Simulation summary

Q: What does HISS give for N_O near the SiO$_{2}$/GaN polar-face interfaces (1.3 Å into the amorphous SiO2 from interface 1, the Ga face, (0001), of GaN against SiO2, at a site bonded to 1 Ga + 1 Si) (remark: one site in one model; a metastable level in HSE06; the same calculation in HSE06 missed its lab check)?
A: The E(+1/0) − E$_{V}$, with E$_{V}$ of GaN is 1.46 eV.